With optB88-vdW, we obtain for InCuNi2 (1 0 0) (space group I4/mmm) (5.8 Å film) a surface energy σ of 1.7 J m-2.

Calculations on CrTiHf2C4 (0 1 0) (space group C2/m) (7.8 Å film) with PBEsol yield a surface energy σ of 3.2 J m-2.